{"compound": "zinc-blende GaP", "space_group": "F-43m", "system": "Cd on Ga's site next to Mg on Ga's site, charge -1, spin 1/2, about Cs symmetry, nucleus: P with 4 Ga at 2.36 to 2.37 Å, 7.72 Å from the atom with the most spin", "method": "hybrid DFT (HSE06)", "remark": "the isotropic part lacks core polarization", "isotropic component of the phosphorus-31 hyperfine tensor [MHz]": 16.2, "³¹P anisotropic hyperfine coupling constant b (A∥ = a + 2b) [MHz]": 13.0}